We ran r2SCAN+rVV10 on monoclinic Sn2SI2 [No. 12] and found that its calculated bandgap is 1.98 eV.